Calculated properties

formula, space group, theory, effective mass of electrons [m_0]
Na2ZrSiO5, P21/c, r2SCAN, 0.81